DFT results

| compound | symmetry | case | method | calculated band gap [eV] |
|---|---|---|---|---|
| GaAlB₂AsP₃ | Pm | - | SCAN | 0.8 |
| Sr₂SeH₂ | I4/mmm | under +6.75% shear between [110] and [001] | HSE06 | 3.1 |